Computed values

Within r²SCAN+rVV10//rev-vdW-DF2, cyclo[C(O)CCHCHCCCH2CH2](ads) → CHCHCC(O)CH2CH2CC(ads) on Ir(100) (remark: not checked against measurements) is found to have a reaction energy for separately adsorbed reactants and products of -0.87 eV.
Within PBEsol ΔSCF on r²SCAN+rVV10 geometries, an N atom (in C6H18HfN3; bonded to 2 C and Hf; one of 2 alike) of the adsorbed product of the step O-Hf(NEtMe)3* + NH3 → O-Hf(NH2)(NEtMe)2* + HNEtMe (earlier: Hf(NEtMe)4 binds at O-H and loses NEtMe as HNEtMe) on α-cristobalite SiO2(101) with 4.9 Q³ silanols/nm² (coverage 0.61 × 10¹⁴ cm⁻²) (remark: not checked against measurements; the product may have lower forms) is found to have a change in N 1s binding energy from its value for N bonded to 2 C and one Hf in tetrakis(ethylmethylamido)hafnium(IV) vapour of 0.10 eV.
Within HSE06, an Al atom (bonded to 3 As at 2.43 to 2.46 Å and 1 Ga at 2.56 Å; bonded to the added Ga; 3.6 Å into the Al0.25Ga0.75As from the interface) at Ga on As's site (charge 0; spin moment 2 μB; 4.9 Å into the Al0.25Ga0.75As from the interface) in a stack of pseudomorphic Al0.25Ga0.75As layer on a GaAs(001) substrate (remark: one small model of the interface; the alloy is an ordered stand-in) is found to have an IAO-derived net atomic charge q(Al) in the ground state of 0.28 e.
An O atom (bonded to 2 In, 1 Ga and 1 Zn; 3.65 Å from the defect) at an O vacancy (charge +2; the missing O was bonded to 2 In, 1 Ga and 1 Zn; nearest metals Ga at 2.0 Å, In at 2.1 Å, Zn at 2.2 Å, In at 2.2 Å and In at 3.4 Å) in amorphous In-Ga-Zn oxide (In:Ga:Zn = 3:2:1) was studied in r²SCAN (remark: not checked against measurements; a learned potential made the glass; without the cell's charged background, about 0.2 eV higher per unit of positive charge; with the core hole its sign may differ), where its O 1s binding energy shift in the initial-state approximation, relative to the O mean in the pristine film equals 0.36 eV and its defect-induced initial-state shift in the O 1s binding energy of the same atom equals 0.44 eV.
Within r²SCAN-D4/SMD//B3LYP-D4, the splitting of the silicon model compound Si(OH)3-Si(SiH3)3 at the Si-Si bond by the HF2⁻ anion in water (3 additional explicit water molecules, 1 M etchant, associative mechanism) (remark: this method missed its lab check) is found to have a G_rel of the reactant complex (RC) at 25 °C, with the infinitely separated reactants set to zero of 1.0 kJ/mol, a relative Gibbs energy of TS1 (Si-F formation, 25 °C, separated reactants taken as zero) of 42.1 kJ/mol, a ΔG of the first intermediate (adduct) vs. separated reactants at 25 °C of 18.2 kJ/mol, a free energy of the second transition state (Si–Si bond breaking) with respect to the isolated reactants at 25 °C of 28.4 kJ/mol, a G(INT2) − G(separated reactants) at 25 °C (bond broken, new group on the center) of -7.8 kJ/mol and a Gibbs free energy of TS3 (3 H transfers) relative to the separated reactants at 25 °C of -7.4 kJ/mol.
the gas-phase oxidative addition Pt(PF3)3 + CH4 → PtH(CH3)(PF3)3 was studied in PW6B95-D3(BJ)//ωB97X-D3(BJ) (remark: the same calculation in ωB97M-V missed its lab check on activation energies), where its ΔH‡(298 K) relative to separated reactants on the singlet surface equals 141.2 kJ/mol.
An isolated [110] nanowire with a diameter of 0.97 nm, made of tetragonal HfAl3 in I4/mmm, no. 139 (Al3Ti-type (D022), 24 atoms per axial period, composition Al18Hf6) was studied in r²SCAN (remark: not checked against measurements), where its per-atom excess energy E_exc vs. bulk (0 K) equals 0.806 eV/atom and its energy relative to bulk, normalised to the nominal surface area (T = 0 K) equals 1.84 J m⁻².
Within r²SCAN+rVV10, the short-circuited Pt/BaTiO3/Pt heterostructure (tetragonal P4mm film, all layers (001)-oriented) (17 cation planes, BaO-terminated, fcc Pt strained to the film, abrupt single-domain model, Sr in place of all the outermost cations at the top interface, polarized toward the top interface) (remark: not checked against measurements) is found to have an out-of-plane polarization of the mid-film structure, evaluated at zero field of 33.7 μC cm⁻², a dielectric displacement at the film centre of 33.5 μC cm⁻², a strain normal to the interface at the film's mid-thickness, taking bulk with the same in-plane lattice as zero of 0.0 % and a bulk value of the average out-of-plane cation–anion polar shift of 0.14 Å.